Crystal  Case  Theory  Remark  Result
a-In₂O₃  In atom (bonded to 5 O at 2.08 to 2.14 Å), quenched structure 7, no defects  r²SCAN with semicore states  such values missed their lab check, which had only other elements; a learned potential made the glass  C_Q(¹¹⁵In) 238 MHz
amorphous In-Zn oxide (In:Zn = 2:1)  In atom (bonded to 6 O; 3.66 Å from the defect) at interstitial H (charge -1; as H on metal; nearest metals Zn at 1.9 Å, In at 2.0 Å, Zn at 2.1 Å, Zn at 2.8 Å and In at 3.3 Å)  HSE06 on r²SCAN geometries  such values missed their lab check, which had only other elements; a learned potential made the glass; usually not the lowest form at this charge  C_Q(¹¹⁵In) -284 MHz
a-In–Ga–Zn–O with cation ratio In:Ga:Zn = 5:1:3  In atom (bonded to 6 O; 2.62 Å from the defect) at interstitial H (charge -1; as a hydroxyl; nearest metals Zn at 2.6 Å, In at 2.6 Å, Ga at 2.6 Å, Zn at 2.6 Å and Ga at 2.7 Å)  DFT-r2SCAN  such values missed their lab check, which had only other elements; a learned potential made the glass; it may ionize in a larger cell; metals trap two of the electrons, and in HSE06 such forms are almost never as stable as charge +1; includes a lasting rearrangement of the glass  C_Q(¹¹⁵In) 160 MHz; EFG tensor asymmetry 0.89
amorphous InGaO_x (In/Ga = 3/1)  In atom (bonded to 6 O; 3.88 Å from the defect) at an O vacancy (charge 0; the missing O was bonded to 2 In and 2 Ga; nearest metals Ga at 1.7 Å, In at 2.3 Å, Ga at 2.4 Å, In at 2.5 Å and Ga at 3.5 Å)  LAK on r²SCAN geometries  such values missed their lab check, which had only other elements; a learned potential made the glass; the structure isn't a minimum in HSE06; it may ionize in a larger cell  C_Q(¹¹⁵In) -256 MHz
amorphous In-Ga-Zn oxide (In:Ga:Zn = 4:1:1)  In atom (bonded to 5 O; 3.56 Å from the defect) at an O vacancy (charge +2; the missing O was bonded to 4 In; nearest metals In at 2.2 Å, In at 2.4 Å, In at 2.5 Å, In at 2.7 Å and In at 3.6 Å)  LAK on r²SCAN geometries  such values missed their lab check, which had only other elements; a learned potential made the glass  C_Q(¹¹⁵In) 144 MHz
a-In–Ga–Zn–O with cation ratio In:Ga:Zn = 2:3:1  In atom (with a share of the trapped electrons; neighbours O at 2.12, 2.18, 2.21 and 2.23 Å; nearest metal Ga at 2.61 Å; 1.56 Å from the defect) at an O vacancy with one H 4.2 Å away (charge -1; as H on metal; the missing O was bonded to 2 In and 2 Ga; the metals nearest to the vacant site are In at 1.6 Å, Zn at 1.8 Å, Ga at 1.9 Å, Ga at 3.1 Å and Ga at 3.6 Å)  LAK on r²SCAN geometries  such values missed their lab check, which had only other elements; a learned potential made the glass; it may ionize in a larger cell; metals trap two of the electrons, and in HSE06 such forms are almost never as stable as charge +1  C_Q(¹¹⁵In) -207 MHz; EFG tensor asymmetry 0.79
a-In–Ga–Zn–O with cation ratio In:Ga:Zn = 4:2:3  In atom (with a share of the trapped electrons; neighbours O at 2.09, 2.16 and 2.17 Å; nearest metal In at 2.82 Å; 1.73 Å from the defect) at an O vacancy holding one H (charge -1; as H on metal; the missing O was bonded to 2 In and 2 Zn; nearest metals In at 1.7 Å, In at 2.1 Å, Zn at 2.3 Å, Zn at 2.3 Å and In at 3.2 Å)  DFT-r2SCAN  such values missed their lab check, which had only other elements; a learned potential made the glass; metals trap two of the electrons, and in HSE06 such forms are almost never as stable as charge +1  C_Q(¹¹⁵In) -216 MHz; EFG tensor asymmetry 0.35
amorphous InGaO_x (In/Ga = 2/1)  In atom (bonded to 5 O and 1 H; to 6 O without the defect; 2.03 Å from the defect) at an O vacancy holding one H (charge +1; as H on metal; the missing O was bonded to 2 In and 1 Ga; nearest metals Ga at 1.9 Å, In at 2.1 Å, In at 2.4 Å, Ga at 3.0 Å and In at 3.1 Å)  LAK on r²SCAN geometries  such values missed their lab check, which had only other elements; a learned potential made the glass  C_Q(¹¹⁵In) 180 MHz
amorphous InZnO_x (In/Zn = 5/1)  In atom (bonded to 5 O; 3.83 Å from the defect) at an O vacancy holding one H (charge +1; as H on metal; the missing O was bonded to 4 In; nearest metals In at 2.0 Å, In at 2.3 Å, In at 2.5 Å, In at 2.9 Å and Zn at 3.4 Å)  DFT-r2SCAN  such values missed their lab check, which had only other elements; a learned potential made the glass  C_Q(¹¹⁵In) -277 MHz; EFG tensor asymmetry 0.64
amorphous InZnO_x (In/Zn = 1/1)  In atom (bonded to 5 O at 2.04 to 2.32 Å), quenched structure 5, no defects  LAK on r²SCAN geometries  such values missed their lab check, which had only other elements; a learned potential made the glass  C_Q(¹¹⁵In) -270 MHz
a-In–Ga–Zn–O with cation ratio In:Ga:Zn = 3:1:1  In atom (bonded to 6 O; to 5 O without the defect; 3.44 Å from the defect) at interstitial H (charge -1; as a hydroxyl; nearest metals In at 2.6 Å, Zn at 2.8 Å, In at 2.8 Å, In at 2.9 Å and In at 3.0 Å)  LAK on r²SCAN geometries  such values missed their lab check, which had only other elements; a learned potential made the glass; it may ionize in a larger cell; metals trap two of the electrons, and in HSE06 such forms are almost never as stable as charge +1; includes a lasting rearrangement of the glass  C_Q(¹¹⁵In) -191 MHz
amorphous InGaO_x (In/Ga = 1/1)  In atom (bonded to 6 O at 2.11 to 2.44 Å), quenched structure 7, no defects  r²SCAN with semicore states  such values missed their lab check, which had only other elements; a learned potential made the glass  C_Q(¹¹⁵In) 231 MHz
a-In–Ga–Zn–O with cation ratio In:Ga:Zn = 1:3:2  In atom (bonded to 4 O and 1 H; to 5 O without the defect; 1.96 Å from the defect) at interstitial H (charge -1; as H on metal; nearest metals Zn at 1.8 Å, In at 2.0 Å, Zn at 2.0 Å, Ga at 3.1 Å and Zn at 3.6 Å)  HSE06 on r²SCAN geometries  such values missed their lab check, which had only other elements; a learned potential made the glass; usually not the lowest form at this charge; includes a lasting rearrangement of the glass  C_Q(¹¹⁵In) 303 MHz
a-In–Ga–Zn–O with cation ratio In:Ga:Zn = 1:4:1  In atom (bonded to 5 O; 3.70 Å from the defect) at an O vacancy holding one H (charge -1; as H on metal; the missing O was bonded to 1 In and 2 Ga; nearest metals In at 1.7 Å, Ga at 1.9 Å, Ga at 1.9 Å, Ga at 3.2 Å and Ga at 3.6 Å)  DFT-r2SCAN  such values missed their lab check, which had only other elements; a learned potential made the glass; metals trap two of the electrons, and in HSE06 such forms are almost never as stable as charge +1  C_Q(¹¹⁵In) -251 MHz; EFG tensor asymmetry 0.23
a-In–Ga–Zn–O with cation ratio In:Ga:Zn = 5:1:6  In atom (bonded to 5 O; 3.89 Å from the defect) at interstitial H (charge -1; as a hydroxyl; nearest metals Zn at 2.6 Å, In at 2.7 Å, Ga at 2.8 Å, Zn at 2.8 Å and In at 2.8 Å)  LAK on r²SCAN geometries  such values missed their lab check, which had only other elements; a learned potential made the glass; it may ionize in a larger cell; metals trap two of the electrons, and in HSE06 such forms are almost never as stable as charge +1  C_Q(¹¹⁵In) 174 MHz
amorphous In-Zn oxide (In:Zn = 1:2)  In atom (with a share of the trapped electrons; neighbours O at 2.05, 2.13 and 2.23 Å; nearest metal Zn at 2.63 Å; 3.57 Å from the defect) at interstitial H (charge -1; as a hydroxyl; nearest metals Zn at 2.5 Å, In at 2.8 Å, Zn at 2.9 Å, Zn at 3.1 Å and In at 3.1 Å)  HSE06 on r²SCAN geometries  such values missed their lab check, which had only other elements; a learned potential made the glass; it may ionize in a larger cell; metals trap two of the electrons, and in HSE06 such forms are almost never as stable as charge +1  C_Q(¹¹⁵In) 365 MHz; EFG tensor asymmetry 0.52
amorphous InZnO_x (In/Zn = 1/3)  In atom (bonded to 5 O; 2.96 Å from the defect) at interstitial H (charge +1; as a hydroxyl; nearest metals Zn at 2.4 Å, Zn at 2.4 Å, Zn at 2.5 Å, Zn at 2.5 Å and In at 3.0 Å)  DFT-r2SCAN  such values missed their lab check, which had only other elements; a learned potential made the glass; includes a lasting rearrangement of the glass  C_Q(¹¹⁵In) -277 MHz; EFG tensor asymmetry 0.80
a-InGaZnO₄  In atom (neighbours O at 2.06, 2.08, 2.11, 2.18 and 2.18 Å; nearest metal Zn at 3.24 Å; 2.16 Å from the defect) at an O vacancy (charge +2; the missing O was bonded to 2 In and 2 Ga; nearest metals In at 2.2 Å, Ga at 2.3 Å, Ga at 2.4 Å, In at 2.7 Å and Ga at 3.3 Å)  LAK on r²SCAN geometries  such values missed their lab check, which had only other elements; a learned potential made the glass  C_Q(¹¹⁵In) 200 MHz; EFG tensor asymmetry 0.89
amorphous In-Ga-Zn oxide (In:Ga:Zn = 3:1:2)  In atom (bonded to 6 O; 3.72 Å from the defect) at interstitial H (charge -1; as a hydroxyl; nearest metals Zn at 2.6 Å, In at 2.8 Å, Ga at 2.8 Å, In at 2.8 Å and Zn at 2.9 Å)  HSE06 on r²SCAN geometries  such values missed their lab check, which had only other elements; a learned potential made the glass; it may ionize in a larger cell; metals trap two of the electrons, and in HSE06 such forms are almost never as stable as charge +1  C_Q(¹¹⁵In) 200 MHz
a-In–Ga–Zn–O with cation ratio In:Ga:Zn = 1:2:1  In atom (bonded to 5 O and 1 H; to 5 O without the defect; 2.29 Å from the defect) at an O vacancy holding one H (charge -1; as H on metal; the missing O was bonded to 2 In and 1 Ga; nearest metals Zn at 1.6 Å, Ga at 1.7 Å, In at 2.3 Å, In at 2.5 Å and In at 3.7 Å)  HSE06 on r²SCAN geometries  such values missed their lab check, which had only other elements; a learned potential made the glass; metals trap two of the electrons, and in HSE06 such forms are almost never as stable as charge +1  C_Q(¹¹⁵In) 242 MHz
a-In–Ga–Zn–O with cation ratio In:Ga:Zn = 1:3:6  In atom (bonded to 5 O at 2.05 to 2.24 Å), quenched structure 6, no defects  LAK on r²SCAN geometries  such values missed their lab check, which had only other elements; a learned potential made the glass  C_Q(¹¹⁵In) -150 MHz
a-In–Ga–Zn–O with cation ratio In:Ga:Zn = 2:1:3  In atom (bonded to 6 O; 3.69 Å from the defect) at an O vacancy holding two H (charge 0; as two H on metals; the missing O was bonded to 3 In and 1 Zn; nearest metals In at 2.0 Å, In at 2.1 Å, Zn at 2.5 Å, In at 2.6 Å and Zn at 3.2 Å)  HSE06 on r²SCAN geometries  such values missed their lab check, which had only other elements; a learned potential made the glass; the sign means little, as η is near 1  C_Q(¹¹⁵In) -193 MHz
a-In–Ga–Zn–O with cation ratio In:Ga:Zn = 2:1:2  In atom (bonded to 6 O; 3.76 Å from the defect) at an O vacancy holding one H (charge +1; as H on metal; the missing O was bonded to 2 In and 1 Ga; nearest metals In at 2.0 Å, Ga at 2.0 Å, In at 2.1 Å, Ga at 3.2 Å and Zn at 3.6 Å)  HSE06 on r²SCAN geometries  such values missed their lab check, which had only other elements; a learned potential made the glass; includes a lasting rearrangement of the glass  C_Q(¹¹⁵In) 113 MHz
amorphous InZnO_x (In/Zn = 1/5)  In atom (bonded to 6 O at 2.13 to 2.23 Å), quenched structure 3, no defects  LAK on r²SCAN geometries  such values missed their lab check, which had only other elements; a learned potential made the glass  C_Q(¹¹⁵In) 96 MHz